Calculated properties

[PBEsol0] ordered Sn1.5GeSi0.5N4 in Pm, neutral V_Sn (site 1 of 3), 28-atom cell: calculated widest gap near the Fermi level = 2.209 eV, calculated gap between filled and empty levels = 2.209 eV, net spin moment of the cell = 4 μB, largest spin moment on one atom = 0.684 μB